DFT results

compound	symmetry	case	functional	result	experiment
tungsten molybdenum silicide (W3MoSi8)	P2/m	-	GGA-PBEsol	unit cell dimension a 4.517 Å; b-axis length 4.529 Å; lattice constant c 7.835 Å; density ρ 9.034 g/cm^3; mean distance to the closest neighbouring atom 2.591 Å; lattice parameter β (conventional cell) 90.14 deg	-
cadmium mercury zinc oxide (CdHg3Zn2O6)	P3m1	under an applied pressure of 3 GPa	r²SCAN	unit cell dimension a 3.370 Å; lattice constant c 18.10 Å; density ρ 8.778 g/cm^3; mean distance to the closest neighbouring atom 2.055 Å; min. Hg–1NN distance 2.152 Å; maximum first-shell bond length around mercury 2.262 Å	-
gold thallium selenide (AuTlSe2)	I-4m2	(001) in-plane biaxial strain of -1%	r²SCAN	unit cell dimension a 3.739 Å; lattice constant c 14.71 Å; density ρ 9.036 g/cm^3; mean distance to the closest neighbouring atom 2.716 Å; min. Se–1NN distance 2.519 Å; maximum first-shell bond length around selenium 2.519 Å	-
thallium gallium selenide (TlGaSe2)	I4/mcm	-	DFT-LDA	unit cell dimension a 7.825 Å; lattice constant c 6.314 Å; density ρ 7.423 g/cm^3; mean distance to the closest neighbouring atom 2.611 Å	a = 8.053, c = 6.417 Å (TlSe type, high-pressure form II, X-ray diffraction), density = 6.72 g/cm³ (TlSe type, high-pressure form II, directly measured density)
NiAs-type ScTe	P6_3/mmc	(0001) in-plane biaxial strain of +2%	GGA-PBEsol	unit cell dimension a 4.123 Å; lattice constant c 6.779 Å; density ρ 5.742 g/cm^3; mean distance to the closest neighbouring atom 2.922 Å; min. Te–1NN distance 2.922 Å; maximum first-shell bond length around tellurium 2.922 Å	unstrained ScTe (NiAs type, P63/mmc): a = 4.122, c = 6.735 Å; unstrained ScTe (hexagonal, P63/mmc): density = 5.65 g/cm³ (298 K)
tin germanide (SnGe)	Imm2	-	r²SCAN	unit cell dimension a 4.324 Å; b-axis length 4.338 Å; lattice constant c 30.78 Å; density ρ 5.503 g/cm^3; mean distance to the closest neighbouring atom 2.622 Å; smallest separation between any tin atom and another atom 2.651 Å	-
Sn2STe	Cm	[100] axis strained uniaxially by -1%	GGA-PBEsol	unit cell dimension a 7.310 Å; b-axis length 4.274 Å; lattice constant c 7.347 Å; density ρ 6.101 g/cm^3; mean distance to the closest neighbouring atom 2.940 Å; min. Te–1NN distance 3.109 Å	-
Ti6AlSiC4	P-6m2	[1-100] axis strained uniaxially by +1%	GGA-PBE	unit cell dimension a 3.098 Å; lattice constant c 18.14 Å; density ρ 4.324 g/cm^3; mean distance to the closest neighbouring atom 2.221 Å; min. Si–1NN distance 2.710 Å; maximum first-shell bond length around silicon 2.714 Å	unstrained Ti3Si0.5Al0.5C2 (alloy, P63/mmc): density = 4.35 g/cm³ (polycrystal, 298 K)
Mo2SSe2Te	P3m1	-	r²SCAN+D3(BJ)	unit cell dimension a 3.325 Å; lattice constant c 26.20 Å; density ρ 6.747 g/cm^3; mean distance to the closest neighbouring atom 2.521 Å	-
α-Si3N4	P31c	+1.5% biaxial strain in the (0001) plane	GGA-PBE	unit cell dimension a 7.926 Å; lattice constant c 5.616 Å; density ρ 3.049 g/cm^3; mean distance to the closest neighbouring atom 1.749 Å; min. N–1NN distance 1.741 Å; maximum first-shell bond length around nitrogen 1.769 Å	unstrained Si3N4 (α, P31c): a = 7.765, c = 5.622 Å, density = 3.2 g/cm³ (300 K)
Li3Cr2Zn3 intermetallic	P4mm	(001) in-plane biaxial strain of +1%	GGA-PBE	unit cell dimension a 4.038 Å; lattice constant c 7.798 Å; density ρ 4.192 g/cm^3; mean distance to the closest neighbouring atom 2.728 Å; min. Zn–1NN distance 2.686 Å; maximum first-shell bond length around zinc 2.856 Å	-
PdNiTe2Se2	P2/m	-	GGA-PBEsol	unit cell dimension a 4.973 Å; b-axis length 3.726 Å; lattice constant c 6.630 Å; density ρ 7.817 g/cm^3; mean distance to the closest neighbouring atom 2.486 Å; lattice parameter β (conventional cell) 91.30 deg	-